Computed values

MgTiZnGa intermetallic (space group Pmmm)
functional: HSEsol
lowest optical phonon at the zone centre (negative if imaginary): 136.0 cm⁻¹